Q: What does r2SCAN+rVV10 give for the reaction benzaldehyde → benzaldehyde* (bound by its C and its O) on amorphous HfO2 with 6.7 OH per nm² (1.19 nm² cell) (remark: one patch of a glass that a learned potential made)?
A: The d_TS(C–O) of the bond formed in the reaction is 1.81 Å, the d_TS(O–Hf) of the bond formed in the reaction is 2.16 Å, the lower bound on ν_imag of the transition state is 208 cm⁻¹ and the ΔE_ZPE of the transition state with respect to the isolated reactants is 0.04 eV.